DFT results

Task: estimate the DFT-r2SCAN result for ZrPt5Co2 [I4/mmm] (spins alternating (110) planes).
Answer: average DOS within approximately ±0.4 eV of the Fermi level 0.644 states/eV per atom, highest spin moment of any atom 2.248 μ_B and energy difference ΔE relative to the calculation started from ferromagnetic (FM) order 84.10 meV per Co atom